Simulation summary

## Sc₆RuCo intermetallic [I4/mmm], (100) surface plane, thickness t = 8.9 Å
r2SCAN results
remark: doubtful
work function: 3.44 eV